## AgIn (P4/mmm, tetragonal)
LDA results
cell volume per atom: 19 Å^3/atom

## InSc2BN4 (Cm, monoclinic)
r²SCAN results
calculated minimum direct energy gap: 1.073 eV